First-principles data

When NbMoN2 (P-6) is calculated with DFT (PBEsol) (remark: doubtful), the mean first-shell distance ⟨R⟩ for the Nb site is 2.117 angstrom.